Calculated properties

Crystal	Space group	Functional	Remark	Result
γ-CaP2O6	Cc	r2SCAN meta-GGA	signs depend on the cell's orientation	piezoelectric stress coefficient (e11) -0.20 C/m²; piezoelectric stress coefficient (e12) 0.06 C/m²; piezoelectric stress coefficient (e13) 0.05 C/m²; piezoelectric stress coefficient (e15) -0.01 C/m²; piezoelectric stress coefficient (e24) 0.11 C/m²; piezoelectric stress coefficient (e26) 0.15 C/m²
Tb<sub>3</sub>Mn<sub>3</sub>Ga<sub>2</sub>Si	#189	r2SCAN meta-GGA	-	highest phonon frequency 287 cm-1; mean phonon frequency 145 cm-1; Debye temperature of the mean phonon frequency 278 K; widest phonon gap 56 cm-1; zero point energy 27.0 meV/atom; isochoric specific heat at 298 K 0.265 J/(g K)